silica (P-1), Be at the Si position (site 1 of 2), 1 in 12 by HSE06 hybrid DFT => theoretical maximum gap around the Fermi energy 5.096 eV, theoretical highest occupied to lowest unoccupied eigenvalue gap 2.270 eV, net spin magnetisation per cell 2 μB, largest on-site spin moment 0.414 μB; vs expt.: undoped SiO2 (α-quartz, P3121): band gap = 8.9 eV
Cd5Zn3Se8 (P3m1), neutral Se vacancy (site 4 of 8), 48-atom cell by HSE06 hybrid DFT => theoretical maximum gap around the Fermi energy 1.721 eV, theoretical highest occupied to lowest unoccupied eigenvalue gap 1.721 eV
cinnabar-type cadmium telluride (P3121), Ca at the Cd position, 3.7% Ca by HSE06 hybrid DFT => theoretical maximum gap around the Fermi energy 0.937 eV, theoretical highest occupied to lowest unoccupied eigenvalue gap 0.937 eV; vs expt.: undoped CdTe (F-43m): band gap = 1.45 eV (298 K)
Mg2ZnWO6 (R3), Ag substituting for Mg (site 2 of 2), 1 in 8 by r²SCAN+D3(BJ)-ATM => theoretical maximum gap around the Fermi energy 2.284 eV, theoretical highest occupied to lowest unoccupied eigenvalue gap 0.000 eV
GaAl4P2As3 (I-4m2), neutral Ga-on-Al antisite defect (next to 2 As and 2 P), 50-atom cell by HSE06 hybrid DFT => theoretical maximum gap around the Fermi energy 2.135 eV, theoretical highest occupied to lowest unoccupied eigenvalue gap 2.135 eV
Cd3HgSe4 (Pmn21), Au substituting for Hg, 1 in 4 by r²SCAN+rVV10 => theoretical maximum gap around the Fermi energy 0.430 eV, theoretical highest occupied to lowest unoccupied eigenvalue gap 0.000 eV
Sn3GeS2Se6 (P3m1) by HSE06+D3(BJ) => theoretical maximum gap around the Fermi energy 0.678 eV, theoretical highest occupied to lowest unoccupied eigenvalue gap 0.678 eV
BaAlSnH (barium aluminum tin hydride) (P3m1), neutral Ba vacancy, 36-atom cell by DD-r²SCANH => theoretical maximum gap around the Fermi energy 0.725 eV, largest on-site spin moment 0.219 μB
CdZnSeTe (I212121), Sb at the Se position (site 2 of 2), 1 in 8 by r2SCAN meta-GGA => theoretical maximum gap around the Fermi energy 0.695 eV, theoretical highest occupied to lowest unoccupied eigenvalue gap 0.000 eV
intermetallic KLi2AcBi2 (P-3m1), Cd at the Li position, 1 in 8 by HSE06 hybrid DFT => theoretical maximum gap around the Fermi energy 0.516 eV, theoretical highest occupied to lowest unoccupied eigenvalue gap 0.000 eV
Mg11MnB4N12 (Cm), close pair by revPBE0 => theoretical maximum gap around the Fermi energy 1.534 eV, theoretical highest occupied to lowest unoccupied eigenvalue gap 1.534 eV, net spin magnetisation per cell 8 μB, largest on-site spin moment 4.090 μB
InSb3S6 (Cmc21), neutral Sb-on-In antisite defect, 40-atom cell by HSE06+D3(BJ) => theoretical maximum gap around the Fermi energy 1.587 eV, theoretical highest occupied to lowest unoccupied eigenvalue gap 1.587 eV
hafnon (hafnium silicate), Cu at the Hf position, 1 in 8 by HSE06 hybrid DFT => theoretical maximum gap around the Fermi energy 4.580 eV, theoretical highest occupied to lowest unoccupied eigenvalue gap 0.520 eV, net spin magnetisation per cell 3 μB, largest on-site spin moment 1.039 μB; vs expt.: undoped HfSiO4 (amorphous): band gap = 6.0 eV
CdZn3S2Se2 (R3m) by r2SCAN meta-GGA => theoretical maximum gap around the Fermi energy 1.791 eV, theoretical highest occupied to lowest unoccupied eigenvalue gap 1.791 eV
K2MnCl4Br2 (I4/mmm), Re substituting for Mn, 1 in 4 by HSE06 hybrid DFT (remark: doubtful) => theoretical maximum gap around the Fermi energy 1.063 eV
MgZnSSe (Cm), P substituting for Se (next to 4 Zn), 11.1% P by RS-DDH => theoretical maximum gap around the Fermi energy 2.298 eV, largest on-site spin moment 0.274 μB
LiH3NI (P21), neutral H vacancy (site 2 of 3), 48-atom cell by HSE06+D3(BJ) (remark: doubtful) => theoretical maximum gap around the Fermi energy 2.746 eV
RbBeCl3 (rubidium beryllium chloride) (C2/m), Ba at the Rb position, 1 in 6 by evGW0@r²SCAN => theoretical maximum gap around the Fermi energy 6.472 eV, theoretical highest occupied to lowest unoccupied eigenvalue gap 1.403 eV
Ga2SSe2 (I41md), neutral Ga interstitial, 50-atom cell by HSE06 hybrid DFT => theoretical maximum gap around the Fermi energy 2.770 eV, theoretical highest occupied to lowest unoccupied eigenvalue gap 0.000 eV
Ba3CaTe4 (barium calcium telluride) (Cmmm), I at the Te position (next to 5 Ba and 1 Ca), 1 in 16 by r2SCAN meta-GGA => theoretical maximum gap around the Fermi energy 1.933 eV, theoretical highest occupied to lowest unoccupied eigenvalue gap 0.000 eV
RbKFe2Se4 (rubidium potassium iron selenide) (C2), Sb at the Se position (5-fold site), 1 in 16 by HSE06 hybrid DFT (remark: doubtful) => theoretical maximum gap around the Fermi energy 0.942 eV
Cs3Au2I (cesium gold iodide) (P4/mmm), neutral Au vacancy, 24-atom cell by HSE06 hybrid DFT => theoretical maximum gap around the Fermi energy 2.137 eV, theoretical highest occupied to lowest unoccupied eigenvalue gap 0.000 eV
Mg2Nb2O7 (magnesium niobium oxide) (P-1), neutral O vacancy (site 5 of 7), 44-atom cell by DD-RSH-CAM => theoretical maximum gap around the Fermi energy 3.376 eV, theoretical highest occupied to lowest unoccupied eigenvalue gap 3.258 eV
Zn2OS (I-42d), Cl substituting for O, 1 in 10 by HSE06 hybrid DFT => theoretical maximum gap around the Fermi energy 2.424 eV, theoretical highest occupied to lowest unoccupied eigenvalue gap 0.000 eV; vs expt.: ZnO0.5S0.5 (alloy): band gap = 2.6 eV (film)
scandium(III) selenide, Pb at the Sc position in a sheet, 1 in 14 by TASK => theoretical maximum gap around the Fermi energy 1.563 eV, theoretical highest occupied to lowest unoccupied eigenvalue gap 0.451 eV
Ga7Te10 (R32), Mn substituting for Ga (site 1 of 3), 1 in 14 by HSE06 hybrid DFT => theoretical maximum gap around the Fermi energy 1.274 eV, theoretical highest occupied to lowest unoccupied eigenvalue gap 0.000 eV, net spin magnetisation per cell 4 μB, largest on-site spin moment 4.530 μB
RbSb (rubidium antimonide) (P21/c), Bi at the Sb position (8-fold site), 1 in 16 by RS-DDH => theoretical maximum gap around the Fermi energy 1.373 eV, theoretical highest occupied to lowest unoccupied eigenvalue gap 1.373 eV; vs expt.: undoped RbSb (phase not stated): band gap = 0.88 eV
CuHgSeBr (Pmma) by DFT-LDA => theoretical maximum gap around the Fermi energy 0.572 eV, theoretical highest occupied to lowest unoccupied eigenvalue gap 0.572 eV
CdZn3S3Se (Pma2), In substituting for Cd, 1 in 4 by HSE06 hybrid DFT => theoretical maximum gap around the Fermi energy 2.343 eV, theoretical highest occupied to lowest unoccupied eigenvalue gap 0.000 eV
BaWN3 (barium tungsten nitride) (C2/m) by evGW0@r²SCAN => theoretical maximum gap around the Fermi energy 2.136 eV, theoretical highest occupied to lowest unoccupied eigenvalue gap 2.136 eV
yttrium orthovanadate (I41/amd), Ta at the vanadium position, 25% Ta by HSE12s => theoretical maximum gap around the Fermi energy 5.089 eV, theoretical highest occupied to lowest unoccupied eigenvalue gap 5.089 eV; vs expt.: undoped YVO4 (I41/amd): band gap = 3.5 eV
Ca2CrN3 (calcium chromium nitride) (P-1) by DFT-LDA (remark: doubtful) => theoretical maximum gap around the Fermi energy 0.693 eV